tetragonal Co4O7S in I-4m2 was studied in PBE+U, where its cell length a equals 5.804 Å and its cell parameter along the c axis equals 8.174 Å. Within PBEsol, Hf3ZrN2 in Amm2 (-2.4% uniaxial strain along [001]) is found to have a cell length a of 3.253 Å, a b of 7.513 Å, a cell parameter along the c axis of 7.363 Å, a crystal density of 12.08 g/cm^3, an average nearest-neighbor distance of 2.190 Å and a shortest Hf–neighbor distance in the first coordination shell of 2.163 Å.